DFT results

We ran r2SCAN on Cu₂Hf₅Pt₂Zr₃ in Cm (under an applied pressure of 4.5 GPa) and found that its a-axis length is 9.039 Å, its cell parameter along the b axis is 9.047 Å, its cell parameter along the c axis is 5.918 Å, its crystallographic density Dx is 12.50 g/cm^3, its mean NN distance is 2.813 Å and its min. Cu–1NN distance is 2.799 Å.
When Fe₄MgTi in F4̄3m is calculated with PBEsol (remark: doubtful), the elastic stiffness c44 is 105.2 GPa, the highest spin magnetic moment among all atomic sites is 1.543 μ_B, the MAE (positive for easy axis) is 0.000 meV/atom, the magneto-crystalline anisotropy energy (MAE) per volume (positive values favour an easy axis) is 0.000 MJ/m³, the M_orb for the most magnetic atomic species is 0.035 μ_B and the Poisson's ratio (Hill) is 0.264.
When GaMn₄Si₃Sr₂ in Amm2 is calculated with BEEF-vdW, the N(E) within ~0.2 eV of EF is 0.560 states/eV per atom, the spin polarization near the Fermi level is -25.14 % and the highest spin magnetic moment among all atomic sites is 2.220 μ_B.
When RuAsTe in P21 is calculated with PET-OMat-S (machine-learned potential) (remark: without LO-TO splitting), the maximum zone-center phonon frequency (no LO-TO splitting) is 281 cm-1.
When Ru5Pt2Ni in R-3m is calculated with r2SCAN, the crystallographic density Dx is 14.00 g/cm^3, the mean NN distance is 2.512 Å, the a-axis length is 4.317 Å, the cell parameter along the c axis is 21.04 Å and the avg. NN distance at the Pt site (3 neighbors) is 2.525 Å.
We ran PBEsol on PtCo3Al in Imm2 and found that its longitudinal sound velocity vl (polycrystalline) is 5.434 km s⁻¹, its polycrystalline transverse sound velocity is 2.778 km s⁻¹ and its Debye temperature (elastic) is 405.1 K.
When Pb7S6Se in R-3 is calculated with r2SCAN, the a-axis length is 11.23 Å, the cell parameter along the c axis is 10.40 Å, the crystallographic density Dx is 7.550 g/cm^3 and the mean NN distance is 2.973 Å.
When Ge₄Ni₃Pt₃ in Cm is calculated with LDA, the N(E) within ~0.2 eV of EF is 0.439 states/eV per atom.